Simulation summary

With r2SCAN+rVV10, we obtain for amorphous Si40Ge28W24Ti8 oxide (remark: a learned potential made the glass) a minimum thermal conductivity at 300 K (Cahill-Pohl model) of 0.68 W m-1 K-1, a glass-limit thermal conductivity from Cahill's formula for T ≫ ΘD of 0.72 W m-1 K-1, a longitudinal elastic wave speed of 3.78 km s⁻¹ and a transverse sound velocity of 2.24 km s⁻¹.
Calculations on Se₆₇Ge₂₆Si₇ glass with r2SCAN+D3 (remark: a learned potential made the glass) yield a form. energy of -0.226 eV atom⁻¹.
Calculations on Al₂O₃-SiO₂ glass (molar ratio 80.2:19.8) with r2SCAN+rVV10 (remark: a learned potential made the glass; this method failed its lab check; its conductivities tend to be low) yield a kAF (T = 300 K) of 1.43 W m-1 K-1 and a Dth at 300 K of 0.602 mm²/s.
With r2SCAN+rVV10, we obtain for amorphous Ge30Sb21Se26S23 (remark: a learned potential made the glass) a harmonic cV at 100 K of 0.221 J g⁻¹ K⁻¹, a harmonic cV at 150 K of 0.267 J g⁻¹ K⁻¹, a harmonic cV at 200 K of 0.291 J g⁻¹ K⁻¹, a harmonic cV at 250 K of 0.304 J g⁻¹ K⁻¹, a harmonic cV at 300 K of 0.311 J g⁻¹ K⁻¹ and a harmonic cV at 400 K of 0.320 J g⁻¹ K⁻¹.